Computed values

Formula & Functional & Reactant Se-N distance to the leaving group [Å] & Wiberg-Mayer bond order to the leaving group (total) & Relaxed stretching force constant of the bond being broken [N/m] & Σq_Bader over the atoms of the leaving ligand, reactant state [e] & Electronic dissociation energy to frozen fragments [kJ mol⁻¹] \\
\hline
gas-phase reaction SeMe(NCO) → SeMe + NCO & PBE0-D3(BJ) & 1.837 & 0.85 & 281 & -0.52 & 282 \\